DFT results

iron(II) sulfide, 2D sheet, +1.5% uniaxial strain in its plane, at right angles to a shortest lattice vector / r²SCAN / mean density of states in a window of roughly ±0.2 eV centred on E_F: 0.443 states/eV per atom
DyAl (Pm-3m) / PBE / mean density of states in a window of roughly ±0.2 eV centred on E_F: 7.428 states/eV per atom / ⟨v_F⟩: 0.414 10⁵ m/s / spin polarization ratio near the Fermi energy: -94.83 % / highest spin magnetic moment among all atomic sites: 4.760 Bohr magnetons
PdAuPb4 (I422), -2.4% biaxial strain in the (001) plane / PBE / mean density of states in a window of roughly ±0.2 eV centred on E_F: 0.438 states/eV per atom / average in-plane stress (tensile positive): -1.623 GPa
ZrMoN2 (P-3m1), +1% biaxial strain in the (11-20) plane / optB86b-vdW / mean density of states in a window of roughly ±0.2 eV centred on E_F: 0.327 states/eV per atom
cubic perovskite SrNbO3 (Pm-3m) / LDA / mean density of states in a window of roughly ±0.2 eV centred on E_F: 0.246 states/eV per atom
Co3PtNiSi5 (P4mm) / PBE / mean density of states in a window of roughly ±0.2 eV centred on E_F: 0.637 states/eV per atom / spin polarization ratio near the Fermi energy: -45.76 % / highest spin magnetic moment among all atomic sites: 0.629 Bohr magnetons
MoCSi (I4mm) / r²SCAN / mean density of states in a window of roughly ±0.2 eV centred on E_F: 0.603 states/eV per atom / ⟨v_F⟩: 4.664 10⁵ m/s
Ag4Cu3Al (Pmm2), +2% biaxial strain in the (100) plane / LDA / mean density of states in a window of roughly ±0.2 eV centred on E_F: 0.302 states/eV per atom / strain energy per atom: 6.541 meV atom⁻¹ / average in-plane stress (tensile positive): 3.724 GPa
ordered Si1.5Ge0.5C (P3m1) / r²SCAN / mean density of states in a window of roughly ±0.2 eV centred on E_F: 0.159 states/eV per atom
MnCo3 (Pm-3m) / PBEsol / mean density of states in a window of roughly ±0.2 eV centred on E_F: 1.371 states/eV per atom / ⟨v_F⟩: 2.776 10⁵ m/s / spin polarization ratio near the Fermi energy: 34.40 % / VRH shear modulus G: 167.9 GPa / E_VRH: 387.9 GPa / elastic modulus C11: 331.5 GPa
TaSnS3Se, 2D sheet, +1% biaxial strain in its plane / LDA / mean density of states in a window of roughly ±0.2 eV centred on E_F: 0.366 states/eV per atom
cupric oxide (P42/mmc), -1.5% biaxial strain in the (001) plane / optB86b-vdW / mean density of states in a window of roughly ±0.2 eV centred on E_F: 0.575 states/eV per atom / ⟨v_F⟩: 2.862 10⁵ m/s
ζ′-Au5Sn, -2.25% biaxial strain in the (0001) plane / PBE / mean density of states in a window of roughly ±0.2 eV centred on E_F: 0.262 states/eV per atom / average in-plane stress (tensile positive): -4.197 GPa
Ni3HgC (Pm-3m) / LDA (VWN) / mean density of states in a window of roughly ±0.2 eV centred on E_F: 0.811 states/eV per atom
PdPb2 (I4/mcm), at 0.5 GPa / r²SCAN / mean density of states in a window of roughly ±0.2 eV centred on E_F: 0.475 states/eV per atom
Cd2InPO2 (I4/mmm) / PBE / mean density of states in a window of roughly ±0.2 eV centred on E_F: 0.108 states/eV per atom